First-principles data

compound, symmetry, system, method, remark, result
CH3N(CH)CH2CN(CH)CH3(a) → CH3N(C)CH2CN(CH)CH3(a) + H(a) on the Co(0001) facet, -, -, optB88-vdW//rev-vdW-DF2, the same calculation in rev-vdW-DF2 missed its lab check; the program warned about an electronic state, reaction barrier measured from the adsorbed reactant 0.18 eV
Mo, Im-3m, "C-F pair (interstitial C and F off-centre on a vacant Mo site), 108-site supercell, 3.02 Å apart, sharing 2 host neighbours, C beside 6 Mo, F beside 5 Mo", r²SCAN, -, distance of the fluorine atom from its nominal lattice position 1.10 angstrom
"V_O filled by one H in amorphous In-Si-O, In:Si = 14:1", -, -, DD-PBE0, "a learned potential made the glass; not checked against measurements; leaves out levels buried in the valence band; some of its traps are shallow in r2SCAN, and may ionise in a larger cell", "site-to-site standard deviation of the filled Kohn-Sham defect level, q = -1 0.34 eV"
"individual B atom on a defect-free, free-standing trigonal prismatic (1H) WS2 monolayer", -, -, HSE06-D3(BJ) on r2SCAN+rVV10 geometries, "r2SCAN+rVV10 missed the one such barrier measured; bonds of the sheet break open; only between two bound sites, not for getting free; partly strain, at r2SCAN+rVV10's lattice constant", permeation barrier across the sheet relative to the landing site 0.33 eV
the gas-phase dissociative electron attachment e⁻ + La(SiMe3)Cl2 → La(SiMe3)Cl + Cl⁻, -, -, CCSD(T)//ωB97X-D3(BJ), not checked against measurements, thermochemical onset at 0 K 1.96 eV
Al(N(CH3)2)3 adsorbed on Al/Ni-terminated NiAl(110) precovered with 3.0 (EtCp) per nm², -, 1.64 nm² cell, rev-vdW-DF2, this method missed its lab check on clean surfaces; it may split as it lands, adsorption energy ΔE_ads (exothermic negative) -0.91 eV
"O_P-doped InAlP2 (P-4m2) at 1.56% site fraction, 3.4×10²⁰ O/cm³", -, "ordered alloy phase, periodic dopants in the neutral charge state, undoped r2SCAN lattice vectors, spin-orbit effects omitted", LAK on r2SCAN geometries, not checked against measurements, "calculated mean energy of the in-gap dopant band (minority spin, VBM = 0) 1.37 eV; calculated bottom of the dopant-induced minority-spin band in the bandgap, referenced to the top of the valence band 1.18 eV; calculated top of the spin-down (minority) in-gap impurity band, referenced to the valence band top 1.44 eV; minority-spin in-gap impurity band filling 0.0 %; dopant (O) contribution to the spin-minority defect band in the gap 11 %; contribution from the neighbours of O to the impurity band in the band gap (minority spin) 45 %"
Si2 W1, "I4/mmm, #139", "C11b structure, equibiaxial tension in the (001) plane, out-of-plane stress relaxed", r²SCAN, past the first instability in r2SCAN, separation r(Si–Si) of the neighboring atoms pulled apart most when biaxially strained by 12% 2.864 angstrom
"Si(100)-(2×1), with one F on each dimer atom", -, "C atom (in C2H8NSi; bonded to 3 H and N; one of 2 alike) of reacted SiH3(NMe2) (split into C2H8FNSi (with F from the slab, with no bond to the surface) and H (on Si)), coverage 0.85 per nm²", r2SCAN+rVV10, other products may be lower, shortest C-H bond distance 1.09 angstrom; max. C-H bond distance 1.10 angstrom; bonded C–N distance 1.45 angstrom; height relative to the topmost heavy atom of the surface before adsorption 2.4 angstrom
gaseous TiF4(NHMe2), -, name: (dimethylamine)tetrafluorotitanium, G0W0@ωB97X-D3(BJ)//ωB97X-D3(BJ), not checked against measurements, "BE of occupied level 13 (levels counted from the highest, degeneracies grouped) 18.2 eV; BE of occupied level 14 (levels counted from the highest, degeneracies grouped) 22.2 eV; BE of occupied level 15 (levels counted from the highest, degeneracies grouped) 24.0 eV; BE of occupied level 16 (levels counted from the highest, degeneracies grouped) 29.7 eV; BE of occupied level 17 (levels counted from the highest, degeneracies grouped) 35.4 eV; BE of occupied level 18 (levels counted from the highest, degeneracies grouped) 36.0 eV"
MoCl4 adsorbed on Si-terminated Mo3Si(110) precovered with 5.9 I per nm², -, 1.35 nm² cell, rev-vdW-DF2, this method missed its lab check on clean surfaces, adsorption energy ΔE_ads (exothermic negative) -0.37 eV
"ZrO2 (polar orthorhombic, No. 29) doped with Al and V on 3.12% and 3.12% of the cation sites respectively", -, "zero external stress, single Zr30AlVO64 SQS cell, concerted ferroelectric switching by O migration across the cation layers via Pbcm", r2SCAN+rVV10, -, average anion displacement relative to the cations 0.780 angstrom; mean effective charge of an anion over its switching displacement -2.03 e
a shorted capacitor of wurtzite AlN (0001) between Pd(001) electrodes, -, "8 cation planes thick, fcc Pd strained to fit the film, abrupt single-domain model", TASK on r2SCAN+rVV10 geometries, the same calculation in HSE06 missed its lab check, electron injection barrier at the electrode from which the polarization points away 4.55 eV; n-type Schottky barrier with polarisation pointing towards the interface 4.01 eV; Schottky barrier for holes ΦBp (P away from the contact) 1.45 eV; EF − EV at the interface that the polarisation points towards 1.98 eV
interstitial O in amorphous InGaZnO4, -, "mean over 3 sites with 2 In + 1 Ga + 1 Zn around the defect's anion, Fermi level at the conduction band minimum, against ½O2", HSE, "a learned potential made the glass; not checked against measurements, and a related check on crystals missed", charged-state formation energy (q = -2) -1.24 eV
amorphous SiO2 surface bearing 4.1 OH per square nanometre, -, "etch step (*O)2Si(OH)2 + HF(g) → (*O)SiF(OH)2 + *OH (HF breaking the Si-O back bond), site with one Si atom initially bonded to four O atoms (1.60, 1.63, 1.64, 1.64 Å), 1.45 nm² surface cell", ωB97M-V//r2SCAN+rVV10 with a CCSD(T) cluster correction, "r2SCAN+rVV10 missed its lab check on barriers; one patch of a glass that a learned potential made; one site of one small amorphous model; the surface is metastable, as it has a lower form", "activation energy Ea, referenced to the adsorbed state 1.26 eV; reverse activation barrier, Ea,rev 1.08 eV"
F-43m ZnSe containing 6.9×10²⁰ cm⁻³ of Cu_Zn defects (3.12% of Zn sites), -, "neutral dopants in a periodic supercell, lattice constants fixed at the undoped r2SCAN values, -43m site symmetry", r²SCAN, not checked against measurements, average Cu nearest-neighbor distance 2.416 angstrom; distance of Cu from the ideal lattice position 0.00 angstrom; net magnetisation per impurity atom 0.83 μ_B; mean NN distance dNN of the replaced atom (undoped host) 2.454 angstrom